Simulation summary

LDA on r2SCAN+rVV10 geometries predicts that the Ir/o-Hf0.5Zr0.5O2/Ir stack in short circuit ((001)-oriented Pca2_1 film, (111)-oriented metal) (8 cation layers, ordered cation arrangement, fcc iridium pseudomorphic to the film, single ferroelectric domain, abrupt junctions, P relative to centrosymmetric cubic fluorite) (remark: the same calculation in HSE06 missed its lab check; the electrode is strained by up to 6.7%) has a φ_Bp at the interface where P points from the film into the electrode of 1.26 eV.